Simulation summary

- MnCu3Zn4 (P4/mmm), (100) in-plane biaxial strain of +0.75%: MS1 electronic DOS in a window of about ±0.2 eV centered on the Fermi energy 0.323 states/eV per atom, electron spin polarization in an energy window around EF -22.21 %, largest local magnetic moment (spin contribution) 2.980 μ_B
- NpRh2Ge2 (I4/mmm), uniaxially strained by +1.5% along [001]: PBEsol net magnetic moment μ 0.83 Bohr magnetons per atom
- NbFeIrNi (Pmmm): PET-OMat-S (machine-learned potential) lowest q = 0 optical phonon frequency ν_opt (minus sign if imaginary) 144.4 cm^-1
- MnNi6Ga (P-6m2): r2SCAN cell volume per atom 11.2 Å^3/atom
- O (Cmme): PBEsol+D3 directionally averaged hole effective mass (harmonic mean) 2.289 mₑ
- InGa3Al3As7 (R3m), -2.25% biaxial strain in the (0001) plane: PBEsol cell volume per atom 22.7 Å^3/atom
- Nb2ZrSeTe5 (P3m1), (0001) in-plane biaxial strain of +1.2%: r²SCAN+D3(BJ) εzz (z normal to the (0001) plane) -0.776 %
- ordered Hf1.5Ti0.5Pt3 (Amm2), (001) in-plane biaxial strain of +1%: PBEsol electronic DOS in a window of about ±0.2 eV centered on the Fermi energy 0.499 states/eV per atom, energy difference ΔE with respect to the unstrained lattice 3.640 meV/atom, mean in-plane stress σ∥ (positive = tensile) 3.573 GPa
- YGa3 (I4/mmm): r2SCAN density 6.334 g/cm3, average distance from each atom to its closest neighbor 2.788 angstrom, unit-cell edge length a 7.385 angstrom, lattice constant c 11.46 angstrom, average nearest-neighbor distance at the 5-coordinate Ga site 2.745 angstrom
- Mn5AlSi4 (P4/mmm): r2SCAN cell volume per atom 11.6 Å^3/atom
- RbKNaP (P6_3mc): r2SCAN ΔHf -0.38 eV per atom
- Mg2Zn3S4Se (I-4m2): PBE0 calculated direct gap Eg,dir 4.239 eV